Task: estimate the r2SCAN result for Cs2HgF4 (I4/mmm).
Answer: pressure coefficient dν/dP of the highest optical mode at Γ 26.96 cm⁻¹ per GPa, −∂ln ω/∂ln V of the highest-frequency phonon at Γ 2.67, pressure-induced shift rate of the highest-frequency Raman peak 4.71 cm⁻¹ per GPa, minimum Grüneisen parameter of zone-center modes above 50 cm⁻¹ -0.26, bulk modulus under hydrostatic pressure 34 GPa and maximum zone-center phonon frequency without the nonanalytic correction 342 cm-1

Task: estimate the r2SCAN result for rutile-type zirconium dioxide.
Answer: pressure coefficient dν/dP of the highest optical mode at Γ 5.47 cm⁻¹ per GPa, −∂ln ω/∂ln V of the highest-frequency phonon at Γ 1.47, pressure-induced shift rate of the highest-frequency Raman peak 5.47 cm⁻¹ per GPa, minimum Grüneisen parameter of zone-center modes above 50 cm⁻¹ -8.60, bulk modulus under hydrostatic pressure 209 GPa and maximum zone-center phonon frequency without the nonanalytic correction 778 cm-1
When ZrO2 (monoclinic, P21/c) is measured, the highest zone-centre phonon is 757 cm⁻¹ (highest Raman-active mode, Raman spectroscopy).